Calculated properties

According to ωB97M-V/SMD//B3LYP-D4, the third transition state in the aqueous cleavage of the Si-N bond of Si(NH2)3-N(SiH3)2 (a cluster model of silicon nitride) by water (3 further explicit waters, in pure water, associative path; at this point: Si-N breaks) has a Si-N Wiberg bond order (bond to the leaving group) of 0.18, a q_IAO(central Si) of 1.76 e and an IAO atomic charge on the departing N atom of -1.16 e.
At the ωB97M-V/SMD//B3LYP-D4 level, the fourth transition state in the aqueous cleavage of the Si-N bond of Si(NH2)2F-NHSiH3 (a cluster model of silicon nitride) by NH3 (3 further explicit waters, etchant at 1 mol/L, associative path; at this point: H transfer) shows a Si-N Wiberg bond order (bond to the leaving group) of 0.50, a q_IAO(central Si) of 1.76 e and an IAO atomic charge on the departing N atom of -1.01 e.
According to ωB97M-V/SMD//B3LYP-D4, the first transition state in the aqueous cleavage of the Si-N bond of Si(NH2)F2-NH2 (a cluster model of silicon nitride) by HF with H3O⁺ (3 further explicit waters, etchant at 1 mol/L, its parts already together, associative path; at this point: Si-F forms and H transfer) has a Si-N Wiberg bond order (bond to the leaving group) of 0.93, a q_IAO(central Si) of 1.98 e, an IAO atomic charge on the departing N atom of -1.05 e and a Wiberg bond index of the forming Si–F bond of 0.13.
At the ωB97M-V/SMD//B3LYP-D4 level, the first transition state in the aqueous cleavage of the Si-N bond of Si(NH2)3-N(CH3)2 (a cluster model of SiCN) by H3PO4 (3 further explicit waters, etchant at 1 mol/L, associative path; at this point: Si-O forms and H transfer) shows a Si-N Wiberg bond order (bond to the leaving group) of 0.51, a q_IAO(central Si) of 1.73 e, an IAO atomic charge on the departing N atom of -0.48 e and a Wiberg bond index of the forming Si–O bond of 0.14.
According to ωB97M-V/SMD//B3LYP-D4, TS1 of Si(NH2)(OH)2-NH2 + H2O (silicon nitride cluster model, Si–N cleavage, H3PO4-assisted, aq.) (3 further explicit waters, etchant at 1 mol/L, associative path; at this point: Si-O forms) has a Si-N Wiberg bond order (bond to the leaving group) of 0.50, a q_IAO(central Si) of 1.83 e, an IAO atomic charge on the departing N atom of -0.77 e and a Wiberg bond index of the forming Si–O bond of 0.19.
According to ωB97M-V/SMD//B3LYP-D4, the first transition state in the aqueous cleavage of the Si-N bond of SiF2-NH in the ring SiF2NH(SiH2NH)2 (a cluster model of silicon nitride) by acid hydrolysis with H3O⁺ (3 further explicit waters, etchant at 1 mol/L, associative path; at this point: Si-O forms) has a Si-N Wiberg bond order (bond to the leaving group) of 0.74, a q_IAO(central Si) of 1.94 e, an IAO atomic charge on the departing N atom of -1.20 e and a Wiberg bond index of the forming Si–O bond of 0.18.
According to ωB97M-V/SMD//B3LYP-D4, transition state 3 for aqueous-phase rupture of the Si–N bond by OH⁻ in a Si(OH)3-NHSiH3 cluster representing silicon nitride (3 further explicit waters, etchant at 1 mol/L, associative path; at this point: Si-N breaks) has a Si-N Wiberg bond order (bond to the leaving group) of 0.25, a q_IAO(central Si) of 1.87 e and an IAO atomic charge on the departing N atom of -0.97 e.
At the ωB97M-V/SMD//B3LYP-D4 level, the first intermediate in the aqueous cleavage of the Si-N bond of Si(NHSiH3)(NH2)2-NHSiH3 (a cluster model of silicon nitride) by HF with H3O⁺ (3 further explicit waters, etchant at 1 mol/L, its parts already together, associative path; at this point: adduct) shows a Si-N Wiberg bond order (bond to the leaving group) of 0.81, a q_IAO(central Si) of 1.78 e, an IAO atomic charge on the departing N atom of -1.17 e and a WBI of the newly formed Si–F bond of 0.47.